| Crystal | Space group | Method | Remark | Energy of mixing from In4PAs3 and Al4PAs3 in the Pm structure [meV/atom] |
|---|---|---|---|---|
| Al3InPAs3 | Pm | revPBE | doubtful: it includes the strain energy of another functional's geometry | 20.68 |